Calculated properties

crystal  space group  method  ΔH<sub>f</sub> [eV atom⁻¹]
Cl6 Cs3 Np1  C2/m  r²SCAN+rVV10  -2.40
Ho4Zn5Ge6  Cmc21  DFT-r2SCAN  -0.64
Ba5In2Sb6  Pbam  r²SCAN+rVV10  -1.05
Ba3 Ce1 Mn1 S6  R-3c  r²SCAN+rVV10  -2.16
Ag2 Hg2 I3  C2/m  r²SCAN+rVV10  -0.14
C13H7F4N  Pc  r²SCAN+rVV10  -0.29
Co1 Ga2 La1 Ru1  I-4m2  DFT-r2SCAN  -0.40
Mg2Pd2Sn  Immm  DFT-r2SCAN  -0.53
La2CuGa  Fm-3m  DFT-r2SCAN  -0.36
Ir5 Nb1 Ta4  P4/mmm  DFT-r2SCAN  -0.64
Al4 In1 S7  Pmn2<sub>1</sub>  DFT-r2SCAN  -1.09
Cs3 F6 Np1  C2/m  DFT-r2SCAN  -3.39
O4 Pb1 Rb2 Zn1  I-4  DFT-r2SCAN  -1.39
Ba3 Fe1 Na1 O6  R-3c  r²SCAN+U  -2.33
RbAgPS3  C2/m  r²SCAN+rVV10  -0.70
Ge8 La3 Sr1  P-4m2  DFT-r2SCAN  -0.69